Calculated properties

Formula; Symmetry; Case; Method; Remark; Result
InP; -; Rh(In) center, μ_tot(q = +2) = 0 μB, μ_tot(q = +1) = 1 μB; HISS; such barriers missed their lab check, and real ones can be far lower; "Marcus capture barrier (electron capture at charge +2) 2.11 eV; classical capture barrier from the configuration-coordinate curves (hole capture at charge +1) 0.01 eV; Marcus capture barrier (hole capture at charge +1) 0.01 eV"
corundum (Al2O3); -; Hf(Al)–C(Al) complex, charge +1, spin 1/2, about C3 symmetry, nucleus: Al with 6 O at 1.82 to 2.14 Å, 3.19 Å from the atom with the most spin, mean of 3 alike; PBEsol on HSE06 geometries; this charge is never the stable one; "quadrupole coupling eQVzz/h of ²⁷Al 5.05 MHz; net spin on the atom (in its Voronoi cell) 0.007 electrons"
interstitial hydrogen near the interface of nitridated SiO2 on 4H-polytype SiC(11-20); -; 6.8 Å into the 4H-SiC from interface 2, bonded to 1 C at charge +1, bonded to 4 Si at charge -1, Fermi level at the VBM of 4H-SiC, against H2 molecules; r2SCAN; "one site in one model; its depth differs with its charge; not checked against measurements"; formation energy (charge -1) 3.83 eV
aqueous oxidation of the Si-Sb bond of Si(OH)3-SbH2 (a cluster model of antimony-doped silicon) by H2O2; -; multistep oxidation in 1 M etchant with 3 extra explicit solvent waters; r2SCAN-D4/SMD//B3LYP-D4; "this method missed its lab check; in ωB97M-V/SMD it lies below a neighboring minimum, so is no barrier from that side"; Gibbs energy of the first transition state relative to the separated reactants (Si-O forms and H transfer, 25 °C) 53.6 kJ/mol
amorphous Ga2O3; -; "Ga atom (bonded to 4 O; 3.32 Å from the defect) at interstitial H (charge -1; as a hydroxyl; nearest metals Ga at 2.5 Å, Ga at 2.5 Å, Ga at 2.7 Å, Ga at 3.2 Å and Ga at 3.2 Å)"; HSE06 on r2SCAN geometries; "such values missed their lab check; a learned potential made the glass; metals trap two of the electrons"; quadrupole coupling C_Q of ⁷¹Ga -12.0 MHz
gaseous butane; -; "C atom (bonded to 2 H and 2 C; one of 2 alike), isolated molecule"; all-electron r2SCAN ΔSCF on r2SCAN+rVV10 geometries; -; core-level C 1s binding-energy shift (relative to C bonded to 4 H in gaseous CH4) -0.36 eV
4H-SiC; P63mc; vanadium (V, which isn't a vacancy) on Si's site next to a vacancy of C, 4H polytype, charge 0, spin 1/2, on the hexagonal site of C and the hexagonal site of Si, about Cs symmetry, nucleus: C with 4 Si at 1.87 to 1.89 Å, 3.46 Å from the atom with the most spin, mean of 2 alike; r2SCAN on HSE06 geometries; -; net spin on the atom (in its Voronoi cell) -0.016 electrons
CoSi2; Fm-3m; Rh diffusing by the vacancy mechanism, Co-site substitutional–vacancy pair, vacancy also on the Co site; optB86b-vdW on r2SCAN geometries; not checked against measurements; solute-vacancy binding energy (positive if they attract) 0.00 eV
zinc-blende BN; -; Mn(B) center, charge +1, spin 1/2, about D2d symmetry, nucleus: B with 4 N at 1.56 Å, 5.12 Å from the atom with the most spin, mean of 4 alike; HSE06; -; "quadrupole coupling eQVzz/h of ¹¹B -0.09 MHz; net spin on the atom (in its Voronoi cell) 0.000 electrons"
AlN; -; Zn(Al)–Y(Al) complex, most favourable atomic arrangement for each defect charge; DD-r2SCAN; not checked against measurements; "lowest principal value of the elastic dipole (positive if it expands the crystal) (charge -1, Fermi level at the valence band top) 12.2 eV; middle principal value of the elastic dipole (positive if it expands the crystal) (charge -1, Fermi level at the valence band top) 28.3 eV; highest principal value of the elastic dipole (positive if it expands the crystal) (charge -1, Fermi level at the valence band top) 29.3 eV"
polar orthorhombic (Pca21) HfO2 with Mg on 3.12% of the cation sites and Ta on 6.25% of the cation sites; -; zero stress, single Hf29Ta2MgO64 SQS cell, homogeneous polarization switching with polar and spacer layers interchanged; HSE06 on r2SCAN+rVV10 geometries; -; theoretical band gap (at the transition state) 5.8 eV
hydroxylated monoclinic HfO2(-111), with 2.3 terminal OH and 2.3 bridging OH per nm²; -; F atom (bonded to C, and to Hf of the surface) of intact adsorbed CF2, coverage 0.76 per nm²; PBEsol ΔSCF on r2SCAN+rVV10 geometries; "not checked against measurements; at best metastable, as a reacted form is lower; a bond of the surface opens"; core-level F 1s binding-energy shift (relative to F bonded to C in gaseous CF2) -4.60 eV
amorphous In-Ga-Zn oxide (In:Ga:Zn = 2:1:2); -; "O atom (bonded to 2 In and 2 Zn; 3.07 Å from the defect) at an O vacancy (charge +2; the missing O was bonded to 3 In and 1 Zn; nearest metals Zn at 2.0 Å, In at 2.2 Å, In at 2.6 Å, Zn at 2.8 Å and In at 3.2 Å)"; r2SCAN; "not checked against measurements; a learned potential made the glass; without the cell's charged background, about 0.2 eV higher per unit of positive charge; with the core hole its sign may differ"; "initial-state O 1s binding-energy shift (relative to its element's mean in the defect-free film) 0.05 eV; initial-state O 1s binding-energy shift (relative to the same atom without the defect) -0.03 eV"
amorphous In-Ga-Zn oxide (In:Ga:Zn = 2:3:1); -; "In atom (bonded to 5 O; 3.56 Å from the defect) at interstitial H (charge -1; as H on metal; nearest metals In at 1.8 Å, In at 2.1 Å, Ga at 2.7 Å, Ga at 2.8 Å and In at 3.2 Å)"; LAK on r2SCAN geometries; "such values missed their lab check, which had only other elements; a learned potential made the glass; the structure isn't a minimum in HSE06; usually not the lowest form at this charge; includes a lasting rearrangement of the glass"; quadrupole coupling C_Q of ¹¹⁵In 205 MHz
zinc-blende GaAs; F-43m; Ga on As's site next to S on As's site, charge +1, spin 1, about Cs symmetry, nucleus: S with 4 Ga at 2.44 to 2.50 Å, part of the defect, 4.03 Å from the atom with the most spin; HSE06; "the ground state is unsure; the isotropic part lacks core polarization"; "principal ³³S hyperfine value (smallest in size) -0.46 MHz; principal ³³S hyperfine value (middle in size) -1.02 MHz; principal ³³S hyperfine value (largest in size) -1.08 MHz"
the reaction Ru(C2H5)Cp(CO)2* → Ru(cyclo[CCHCHCHCH])(C2H5)(CO)2* + H* on Ru(10-15) precovered with 8.9 O per nm²; -; 1.69 nm² cell; r2SCAN+rVV10//rev-vdW-DF2; "the same calculation in rev-vdW-DF2 missed its lab check on clean surfaces' barriers; the layer rearranges into a higher form than its reference, and a lower one may exist; the layer has a lower arrangement that the search missed; the search may have missed a lower arrangement of the layer"; activation barrier from the adsorbed reactant 0.71 eV
reaction Ni(acac)2* → Ni(CH3C(O)CC(CH3)O)(acac)* + H* on Al/Ni-terminated NiAl(110) precovered with 11.0 H per nm²; -; 1.64 nm² cell, acac: acetylacetonate; RPBE//rev-vdW-DF2; the reactant is unbound in this method, so this means little; activation barrier from the adsorbed reactant 2.92 eV
TaAl3; I4/mmm; D0_22, (001)[010] shear superposed on 8 GPa hydrostatic pressure, other stresses relaxed, stress and strain counted from the hydrostatically loaded cell; r2SCAN; -; "strain enthalpy (at 1.4% shear strain) 1.2 meV/atom; strain enthalpy (at 3.5% shear strain) 7.8 meV/atom; strain enthalpy (at 7% shear strain) 30.6 meV/atom; strain enthalpy (at 10.5% shear strain) 67.3 meV/atom; strain enthalpy (at 14% shear strain) 116.1 meV/atom; strain enthalpy (at 17.5% shear strain) 174.2 meV/atom"
a-InGaO (In:Ga = 1:2); -; In atom (bonded to 5 O at 2.06 to 2.19 Å), non-defective cell, melt-quench realization 5; HSE06 on r2SCAN geometries; "such values missed their lab check, which had only other elements; a learned potential made the glass"; quadrupole coupling C_Q of ¹¹⁵In -179 MHz
a single Co adatom on one layer of pseudomorphic Ni on Cu(111); -; -; r2SCAN+rVV10; "this method missed its lab check on metal adatoms; the added element's arrangement is assumed"; adsorption energy from the free atom (negative if bound) -3.727 eV
Si2N2O (amorphous, surface groups per nm²: 1.7 NH2, 3.4 OH, 3.4 NH); -; etch step (*NH)2(*O)Si(OH) + HF(g) + NH3(g) → (*NH)2SiF(OH) + *OH + NH3(g) (HF breaking the Si-O back bond, with NH3 as the proton's relay), at the Si atom initially bonded to two O (1.62, 1.66 Å) and two N (1.70, 1.73 Å), 1.66 Å bond cleaved, 1.18 nm² surface cell; RPBE//r2SCAN+rVV10; "not checked against measurements; a proton is already shared or passed in the adsorbed state; one patch of a glass that a learned potential made; one site of one small amorphous model; the surface is metastable, as it has a lower form"; co-adsorption energy of both molecules before reaction (negative if bound) -0.97 eV
a-InZnO (In:Zn = 1:1); -; "O atom (bonded to 4 Zn; 3.71 Å from the defect) at an O vacancy with one H 4.6 Å away (charge -1; as H on metal; the missing O was bonded to 3 In and 1 Zn; the metals nearest to the vacant site are In at 1.7 Å, In at 2.3 Å, In at 2.5 Å, In at 2.5 Å and Zn at 3.5 Å)"; HSE06 on r2SCAN geometries; "such values missed their lab check; a learned potential made the glass; it may ionize in a larger cell; metals trap two of the electrons, and in HSE06 such forms are almost never as stable as charge +1; the sign means little, as η is near 1"; quadrupole coupling C_Q of ¹⁷O 2.31 MHz
rutile GeO2; P42/mnm; Mn on Ge's site, charge 0, spin 3/2, about D2h symmetry, nucleus: Mn with 6 O at 1.88 to 1.91 Å, part of the defect and with the most spin; PBEsol on HSE06 geometries; "transition-metal guests' couplings missed their lab check; the orbital term is left out, and may be large"; "isotropic ⁵⁵Mn hyperfine coupling a -115 MHz; axial ⁵⁵Mn hyperfine coupling b (A∥ = a + 2b) 5.95 MHz"
elementary step CH3OH* → CH3* + OH* over Mo(110) at an (EtCp) precoverage of 2.3 per nm²; -; slab area 1.75 × 10⁻¹⁴ cm² per cell; RPBE//rev-vdW-DF2; the reactant is unbound in this method, so this means little; activation barrier from the adsorbed reactant 1.50 eV
bare cubic TaN(100), distorted; -; "surface Ta atom (bonded to 5 N, and to Sn of the adsorbate; 0.6 Å below the adsorbate-free surface's top heavy atom) beside reacted SnCl4 (split into Cl2Sn (on Ta) and 2 × Cl (on Ta)), coverage 0.65 per nm²"; RPBE ΔSCF on r2SCAN+rVV10 geometries; "its lab check passed, but had no case like this; the thin slab distorts; the surface is metastable, as it has a lower form; the slab is probably too thin, so it may be 0.4 eV off; other products may be lower"; core-level Ta 4f7/2 binding-energy shift (relative to the substrate's own line) -0.59 eV
amorphous InGaZnO_x (In/Ga/Zn molar ratio 2/1/1); -; "O atom (bonded to 2 In and 1 Ga; 2.53 Å from the defect) at an O vacancy holding one H (charge +1; as H on metal; the missing O was bonded to 1 In, 2 Ga and 1 Zn; nearest metals Ga at 1.8 Å, Zn at 1.8 Å, In at 2.2 Å, Ga at 2.9 Å and In at 3.7 Å)"; r2SCAN; "such values missed their lab check; a learned potential made the glass; the sign means little, as η is near 1"; "quadrupole coupling C_Q of ¹⁷O -4.61 MHz; field-gradient asymmetry η 0.97"
reaction Ti(N(CH3)2)2Cl2(g) + 4 SiH4(g) → TiSi2(s) + 2 CH3NCH2(g) + 2 SiH3Cl(g) + 6 H2(g); -; -; RPBE//rev-vdW-DF2; this method missed its lab check, putting depositions too far uphill; "electronic reaction energy 2.67 eV; reaction free energy with each gas at 1 bar (200 °C) -0.67 eV; reaction free energy with each gas at 1 bar (300 °C) -1.26 eV; reaction free energy with each gas at 1 bar (400 °C) -1.87 eV"
α-cristobalite SiO2(101) with 4.9 F per nm²; -; "etch step (*O)2SiF2 + HF(g) + NH3(g) → (*O)SiF3 + *OH + NH3(g) (HF breaking the Si-O back bond, with NH3 as the proton's relay; once the site has reacted with 1 HF), 1.63 nm² cell"; HSE06-D3(BJ)//r2SCAN+rVV10 with a CCSD(T) cluster correction; not checked against measurements; "co-adsorption energy of both molecules before reaction (negative if bound) -0.89 eV; reaction energy (from the separated reactants to the separated products) -0.26 eV; reaction energy (from the separated reactants to the adsorbed products, before desorption) -1.03 eV; desorption energy of the gaseous product 0.77 eV"
the reaction Si2H6* → SiH3SiH2* + H* on Ni/Si-terminated NiSi(010) (axes b < a < c); -; -; harmonic transition-state theory on optB88-vdW//rev-vdW-DF2; "the same calculation in rev-vdW-DF2 missed its lab check on barriers; further bonds break past the saddle"; "log10 of the backward rate constant in s⁻¹ (300 °C, per site at unit coverages) 6.8; log10 of the reaction probability per collision from the gas (300 °C) 0.0"
monoclinic ZrO2; -; Ge(Zr)–Ga(Zr) complex, charge 0, spin 1/2, about C1 symmetry, nucleus: O with 1 Ga at 1.91 Å and 2 Zr at 2.21 to 2.25 Å, 2.26 Å from the atom with the most spin; r2SCAN on HSE06 geometries; a lower, rearranged state exists; "quadrupole coupling eQVzz/h of ¹⁷O -4.71 MHz; net spin on the atom (in its Voronoi cell) 0.383 electrons"
diamond-cubic Ge; Fd-3m; C on Ge's site next to N on Ge's site, net spin 0 μB at charge -1 and 1 μB at charge -2, in a metastable form at charge -1; DD-r2SCAN; "it has rearranged away from the named sites; one charge is never the lowest (negative U); depends on the cell's size; such values missed their lab check"; "vertical emission energy if radiative (electron capture at charge -1) 0.28 eV; vertical photoionization energy (electron release from charge -2) 0.39 eV; vertical emission energy if radiative (hole capture at charge -2) 0.31 eV; vertical photoionization energy (hole release from charge -1) 0.42 eV"
gaseous CBr2; -; name: dibromomethylene; G0W0@ωB97X-D3(BJ)//ωB97X-D3(BJ); -; binding energy of occupied level 7 (counted from the highest, with levels of like energy grouped) 19.1 eV